First-principles data

Tantalum substituting for niobium (site 1 of 2) in orthorhombic TiNb3Mo4 in Pmmm (sublattice concentration 1/12) was studied in DFT (r2SCAN), where its density of states within about 0.4 eV of the Fermi level equals 0.940 states/eV per atom.

Within r2SCAN-L, trigonal La6RhCo2 in P-31m is found to have a density of states within about 0.4 eV of the Fermi level of 0.949 states/eV per atom.

Within optPBE-vdW, a neutral Si-on-Ge antisite (site 3 of 3) in Co8Ge5Si3 in R3 (32-atom cell) is found to have a density of states within about 0.4 eV of the Fermi level of 0.549 states/eV per atom.

The neutral arsenic vacancy in tetragonal VPd5As in P4/mmm (cell size N_atoms = 28) was studied in hybrid DFT (HSE06), where its density of states within about 0.4 eV of the Fermi level equals 0.250 states/eV per atom, its spin polarisation near the Fermi level equals 3.74 %, its net spin moment of the cell equals 7.715 μB and its largest spin moment on one atom equals 1.966 μB.

Within hybrid DFT (HSE06), indium substituting for aluminum (site 3 of 3) in monoclinic Co5NiAl6 in P2/m (sublattice concentration 1/18) is found to have a density of states within about 0.4 eV of the Fermi level of 0.286 states/eV per atom.

Within DFT (LDA), monoclinic Ti3Sn6S6P2Se10 in Cm (two solute atoms far from each other) is found to have a density of states within about 0.4 eV of the Fermi level of 0.355 states/eV per atom.

Within hybrid DFT (HSE06), monoclinic Ba3AlSb2SO8 in Cm (middle dopant–dopant configuration) is found to have a density of states within about 0.4 eV of the Fermi level of 0.075 states/eV per atom.

Within LDA+SOC, monoclinic Hf4Zr2CN5 in C2/m is found to have a density of states within about 0.4 eV of the Fermi level of 0.272 states/eV per atom.